{"compound": "gamma′-Co3Ti", "system": "-1.2% biaxial strain in the (110) plane", "method": "WC", "D(E) averaged from about 0.2 eV below to about 0.2 eV above EF [states/eV per atom]": 1.277, "mean Fermi speed [10⁵ m/s]": 2.316, "near-EF spin polarization [%]": -51.21, "largest single-site spin moment (m_max) [μB]": 1.031}
{"compound": "Zn2PdZr3", "space_group": "No. 99", "method": "DFT-PBEsol", "D(E) averaged from about 0.2 eV below to about 0.2 eV above EF [states/eV per atom]": 0.704, "G_Hill [GPa]": 44.77, "E_VRH [GPa]": 119.8, "second-order elastic constant C11 [GPa]": 157.1, "second-order elastic constant C12 [GPa]": 99.81, "second-order elastic constant C13 [GPa]": 111.5}
{"compound": "TiTaNbAl", "space_group": "F-43m", "system": "on the lattice of TiTaMoAl", "method": "AM05", "D(E) averaged from about 0.2 eV below to about 0.2 eV above EF [states/eV per atom]": 0.853, "mean Fermi speed [10⁵ m/s]": 3.080}
{"compound": "RhMoZrHf", "space_group": "No. 99", "method": "vdW-DF3-opt1", "D(E) averaged from about 0.2 eV below to about 0.2 eV above EF [states/eV per atom]": 0.847, "mean Fermi speed [10⁵ m/s]": 3.320}
{"compound": "HgBeGe2As4", "space_group": "No. 121", "method": "DFT (r2SCAN)", "D(E) averaged from about 0.2 eV below to about 0.2 eV above EF [states/eV per atom]": 0.044}
{"compound": "V2W4CN", "space_group": "No. 164", "system": "on the lattice of Ti4V2CN", "method": "DFT-PBEsol", "D(E) averaged from about 0.2 eV below to about 0.2 eV above EF [states/eV per atom]": 0.850}
{"compound": "Zr2Se3Te", "space_group": "P3m1", "method": "r2SCAN+rVV10", "D(E) averaged from about 0.2 eV below to about 0.2 eV above EF [states/eV per atom]": 0.159}
{"compound": "In2Al2YLa", "space_group": "No. 164", "system": "on the lattice of LaYZn2In2", "method": "DFT (LDA)", "D(E) averaged from about 0.2 eV below to about 0.2 eV above EF [states/eV per atom]": 0.509}
{"compound": "V3Ta2MoC3", "space_group": "No. 156", "method": "DFT (LDA)", "D(E) averaged from about 0.2 eV below to about 0.2 eV above EF [states/eV per atom]": 0.453}
{"compound": "CoSi2", "space_group": "I4/mcm", "method": "BLYP+SOC", "D(E) averaged from about 0.2 eV below to about 0.2 eV above EF [states/eV per atom]": 0.335}
{"compound": "NbTa2N3", "space_group": "No. 38", "method": "DFT-PBEsol", "D(E) averaged from about 0.2 eV below to about 0.2 eV above EF [states/eV per atom]": 0.059, "G_Hill [GPa]": 247.9, "E_VRH [GPa]": 603.2, "polycrystalline Poisson's ratio ν (Hill average)": 0.217, "polycrystalline P-wave velocity [km/s]": 7.283, "transverse wave speed cT in a polycrystalline solid [km/s]": 4.380}
{"compound": "In2AgCa3", "space_group": "No. 123", "method": "DFT-PBEsol", "remark": "doubtful", "D(E) averaged from about 0.2 eV below to about 0.2 eV above EF [states/eV per atom]": 0.503}
{"compound": "Ag5Pt3", "space_group": "No. 166", "method": "OFR2", "remark": "doubtful", "D(E) averaged from about 0.2 eV below to about 0.2 eV above EF [states/eV per atom]": 0.366}
{"compound": "ZnAgCaSi2", "space_group": "No. 119", "system": "+1.5% biaxial strain in the (001) plane", "method": "HSEsol", "D(E) averaged from about 0.2 eV below to about 0.2 eV above EF [states/eV per atom]": 0.158, "E(ε) − E(0) [meV atom⁻¹]": 4.156, "average of the two in-plane principal stresses (tension taken as positive) [GPa]": 2.288}
{"compound": "Sc2GeS", "space_group": "No. 194", "method": "r2SCAN+SOC", "D(E) averaged from about 0.2 eV below to about 0.2 eV above EF [states/eV per atom]": 0.236}
{"compound": "InZnPtTi", "space_group": "No. 216", "system": "on the lattice of TiNiZnIn", "method": "DFT (r2SCAN)", "D(E) averaged from about 0.2 eV below to about 0.2 eV above EF [states/eV per atom]": 0.472, "mean Fermi speed [10⁵ m/s]": 4.016, "intraband plasma frequency ωp (isotropic average) [eV]": 4.330, "bulk resistivity × MFP, directional mean [10⁻¹⁶ Ω m²]": 13.01}
{"compound": "In2RuHf3", "space_group": "No. 123", "method": "DFT (LDA)", "D(E) averaged from about 0.2 eV below to about 0.2 eV above EF [states/eV per atom]": 0.668}
{"compound": "GaAlPdBa", "space_group": "No. 160", "method": "SCAN+rVV10", "D(E) averaged from about 0.2 eV below to about 0.2 eV above EF [states/eV per atom]": 0.729, "mean Fermi speed [10⁵ m/s]": 3.844}
{"compound": "RhCo", "space_group": "No. 38", "method": "OFR2", "D(E) averaged from about 0.2 eV below to about 0.2 eV above EF [states/eV per atom]": 1.306, "near-EF spin polarization [%]": 7.57, "largest single-site spin moment (m_max) [μB]": 1.831}
{"compound": "Nb2IrPd", "space_group": "P4/mmm", "method": "hybrid DFT (HSE06)", "D(E) averaged from about 0.2 eV below to about 0.2 eV above EF [states/eV per atom]": 0.610, "mean Fermi speed [10⁵ m/s]": 6.207}
{"compound": "BiMn2", "space_group": "No. 129", "method": "WC", "remark": "not the ground state", "D(E) averaged from about 0.2 eV below to about 0.2 eV above EF [states/eV per atom]": 1.197, "near-EF spin polarization [%]": 11.78, "largest single-site spin moment (m_max) [μB]": 2.804}
{"compound": "ordered Sn0.8Ge0.1Si0.1", "space_group": "No. 82", "method": "WC", "D(E) averaged from about 0.2 eV below to about 0.2 eV above EF [states/eV per atom]": 0.040}
{"compound": "Al4MoTi", "space_group": "No. 38", "method": "DFT (r2SCAN)", "D(E) averaged from about 0.2 eV below to about 0.2 eV above EF [states/eV per atom]": 0.574, "intraband plasma frequency ωp (isotropic average) [eV]": 3.847, "bulk resistivity × MFP, directional mean [10⁻¹⁶ Ω m²]": 13.79}
{"compound": "Pt2Nb", "space_group": "No. 71", "system": "+3% uniaxial strain along [010], other dimensions held", "method": "DFT (r2SCAN)", "D(E) averaged from about 0.2 eV below to about 0.2 eV above EF [states/eV per atom]": 0.534, "mean Fermi speed [10⁵ m/s]": 6.407, "E(ε) − E(0) [meV atom⁻¹]": 16.15, "σ_uniaxial (tensile > 0) [GPa]": 10.54}